Simulation summary

- Zr2RuGe2 [P4/mbm], neutral Ge vacancy, 30-atom cell: GGA-PBEsol density of states N(E) averaged over approximately EF ± 0.4 eV 0.548 states/eV per atom
- Pt2Co3Cu3 [C222]: r2SCAN meta-GGA E_f -0.03 eV atom⁻¹
- CaAu4Al8Si [P4mm], neutral Au vacancy (site 3 of 4), 28-atom cell, from the pure elements: r²SCAN+rVV10 formation enthalpy 3.14 eV
- antiperovskite Ca3SnO [Pm-3m, No. 221]: PBE0 theoretical energy band gap 0.98 eV
- La4Pd2Sn5 (110) [C2/m, No. 12], 4.3 Å thick film: vdW-DF-C09 theoretical energy band gap 0.00 eV
- Sc4N2Se3 [C2/m, No. 12], germanium replacing nitrogen (Ge_N), 1 of 6 replaced: HISS (remark: doubtful) theoretical largest gap near EF 0.919 eV
- TiTa2WN4 [P3m1, No. 156]: GGA-PBEsol c33 799.2 GPa, c44 223.9 GPa, Poisson's ratio from the Hill-averaged bulk and shear moduli 0.220
- YTlGeBr6 (11-20) [P312, No. 149], 14.4 Å thick film: GGA-PBEsol ionization potential (IP) 6.42 eV
- WSb2S [C2/m]: r²SCAN+SOC density of states N(E) averaged over approximately EF ± 0.2 eV 0.156 states/eV per atom
- In3Te (11-20) [R-3m, No. 166], 6.2 Å thick film: HSE06 hybrid DFT theoretical energy band gap 0.00 eV
- Nb3Mo5 [Im-3m], Zr substituting for Nb, 1 in 12: HSE06 hybrid DFT density of states N(E) averaged over approximately EF ± 0.4 eV 0.494 states/eV per atom
- AlInGa4Te3S3 [Cm]: SCAN+rVV10 (remark: doubtful) reciprocal of the direction-averaged inverse hole effective mass 0.327 m_e
- TaNbRu4Co2 [P4/mmm, No. 123], neutral tantalum-site vacancy (V_Ta), 32-atom supercell, referenced to the pure elements: HSE06 hybrid DFT (remark: doubtful: it includes the strain energy of another functional's geometry) formation enthalpy 5.85 eV
- Pt6Cu5As [Immm], neutral Pt vacancy (next to 1 As, 7 Cu and 4 Pt), 36-atom cell: GGA-PBEsol density of states N(E) averaged over approximately EF ± 0.4 eV 0.493 states/eV per atom
- Li4SrBi2 [R-3m]: r2SCAN meta-GGA electron band mass 0.35 m_e
- TiVRuSn [F-43m], Fe substituting for Ru, 1 in 8: PBEsol+DMFT maximum PM-phase persistent d-shell moment 2.582 Bohr magnetons, highest instantaneous on-site magnetic moment of the d electrons 2.939 Bohr magnetons
- Au5Ag4Zn4 (110) [I4/m, No. 87], 21.3 Å thick film: PET-OMat-S (machine-learned potential) surface energy σ 0.87 J m-2
- 1T-TiTe2 [P-3m1]: r²SCAN+rVV10 density of states N(E) averaged over approximately EF ± 0.4 eV 0.460 states/eV per atom
- Nb5C2 [C2/c, No. 15]: r2SCAN meta-GGA V/N 14.8 Å³/atom
- B4P3As [P3m1], neutral B vacancy (site 3 of 4), 32-atom cell, from the pure elements: PET-OMat-S (machine-learned potential) formation enthalpy 1.89 eV
- zinc metastannate [R-3c, No. 167]: GGA-PBEsol electron band mass 0.15 m_e
- Ti2TaGe2 [P4/mbm, No. 127]: GGA-PBEsol B0 166 GPa
- H-phase Ti2AlN, chlorine replacing nitrogen (Cl_N), 1 of 8 replaced: MGGAC density of states N(E) averaged over approximately EF ± 0.4 eV 0.427 states/eV per atom
- HfNiCuIn [P-3m1, No. 164], tantalum replacing hafnium (Ta_Hf), 1 of 8 replaced: r2SCAN meta-GGA density of states N(E) averaged over approximately EF ± 0.4 eV 0.473 states/eV per atom